First-principles data

Calculations on sulfur replacing nitrogen (next to 1 Nb and 5 Ti) in ZrTi3NbN5 [I4mm, No. 107] (20% S doping) with r²SCAN yield a DOS within ~0.4 eV of EF of 0.394 states/eV per atom.

With HSE06@PBE, we obtain for the β-gallium oxide (100) surface [C2/m, No. 12] (film 17.9 angstroms in thickness) a calculated lowest direct band-gap energy E_dir of 3.946 eV. In the lab, bulk Ga2O3 (β, C2/m) shows a smallest direct gap of 4.9 eV (ARPES).

Calculations on the 4H-zinc sulfide (11-20) surface [P63mc, No. 186] (film 3.8 angstroms in thickness) with MACE-MPA-0 (machine-learned potential) yield a specific surface energy of 0.31 J m-2.

Calculations on Sn3SiGe4 [P-43m, No. 215] with PW91 yield a DOS within ~0.4 eV of EF of 0.071 states/eV per atom.

Calculations on silicon replacing gallium in GaAlPAs [R3m, No. 160] (on 1 of 7 sublattice sites) with r²SCAN (remark: doubtful) yield a M_tot per cell of 0.286 μB and a largest atomic spin magnetic moment of 0.010 μB.

With PBE, we obtain for a neutral vacancy on the tellurium sublattice (site 2 of 4) in a sheet of Bi2Sb2SeSTe4 (20-atom simulation cell) (remark: doubtful) a WF of 4.95 eV.

Calculations on the (100) surface plane of NbAs2 (niobium diarsenide) [C2/m, No. 12] (film 16.4 angstroms in thickness) with PBEsol (remark: doubtful: it includes the strain energy of another functional's geometry) yield a specific surface energy of 1.65 J m-2.

Calculations on Ga2AlAs2Sb [Pmn21, No. 31] with PBEsol yield a bulk modulus of 62 GPa.

With PBEsol, we obtain for a 2D sheet of MnPS3 (manganese phosphorus trisulfide) (remark: not the ground state) an a-axis length of 5.921 Å, a mean nearest-neighbour distance of 2.143 Å, a distance between the outermost atomic planes of 3.170 Å and an average distance from P to its 4 nearest neighbors of 2.085 Å.

With rev-vdW-DF2, we obtain for a 2D sheet of GeSb2SeTe3 [R3m, No. 160] (1L) (remark: doubtful) a conduction band minimum below the vacuum level of 4.50 eV.

Calculations on Ba2ZrTiO6 [Fm-3m, No. 225] with PBEsol yield a static relative permittivity of 101.9.

Calculations on a neutral vacancy on the bromine sublattice in tetragonal bismuth oxybromide [P4/nmm, No. 129] (24-atom simulation cell) with r2SCAN+D3(BJ) (remark: doubtful: the moment doesn't fit the electron count, so bands are partly filled on this k-mesh) yield a M_tot per cell of 0.777 μB and a largest atomic spin magnetic moment of 0.052 μB.

Calculations on the monoclinic InGaO3 (100) surface [C2/m, No. 12] (film 12.7 angstroms in thickness) with PBE yield a calculated lowest direct band-gap energy E_dir of 1.927 eV. Experiment gives bulk InGaO3 (β-Ga2O3 type, C2/m) a band gap of 3.3 eV (approximate).

With PBE, we obtain for the YScInN3 (110) surface [I4mm, No. 107] (film 9.5 angstroms in thickness) a specific surface energy of 0.82 J m-2.

Calculations on the orthorhombic nickel monosilicide (100) surface [Pnma, No. 62] (film 7.7 angstroms in thickness) with PBE yield a WF of 4.80 eV. Experiment gives NiSi (Pnma) a work function of 4.82 eV.

Calculations on anatase-type tin dioxide with LDA yield a bulk modulus of 156 GPa. Measurements on SnO2 (rutile, P42/mnm) find a bulk modulus of 218 GPa (K' fixed at 7).

Calculations on a neutral Kr interstitial in Sn3GeS4Se4 [P-3m1] (36-atom cell, from the pure elements) with r2SCAN+rVV10 (remark: doubtful: it includes the strain energy of another functional's geometry) yield a formation energy E_f of 1.71 eV.

With PBE+D3(BJ), we obtain for a neutral O interstitial in Bi3SbSTe5 [P1] (30-atom cell) a calculated width of the largest electronic gap close to EF of 0.262 eV and a calculated E_LUMO − E_HOMO of 0.262 eV.

With PBEsol, we obtain for a neutral vacancy on the zirconium sublattice (site 2 of 3) in ZrSiC2 [P3m1, No. 156] (36-atom cell, chemical potentials of the pure elements) (remark: doubtful: it includes the strain energy of another functional's geometry) a formation energy E_f of 7.98 eV.

With MACE-MPA-0 (machine-learned potential), we obtain for sulfur replacing nitrogen (site 5 of 6) in GaAl2N3 [P3m1, No. 156] (on 1 of 24 sublattice sites) a substitution energy E_sub of 2.38 eV.

Calculations on CoCuAl [F-43m] with LDA yield a DOS within ~0.2 eV of EF of 0.843 states/eV per atom, an average band velocity magnitude at EF of 2.983 10⁵ m/s and a largest atomic spin magnetic moment of 0.000 μB.

Calculations on Ga substituting for B in Ni2B [I4/mcm] (12.5% Ga) with LDA yield a DOS within ~0.4 eV of EF of 0.661 states/eV per atom.

With vdW-DF-cx, we obtain for a neutral vacancy on the antimony sublattice (site 2 of 3) in In3GaPSb3 [Pmm2, No. 25] (32-atom cell, chemical potentials of the pure elements) (remark: doubtful: it includes the strain energy of another functional's geometry) a formation energy E_f of 1.94 eV.

With PBE+rVV10L, we obtain for a 2D sheet of Sn3S2Se4 [C2/m, No. 12] (1L) a calculated bandgap of 0.78 eV.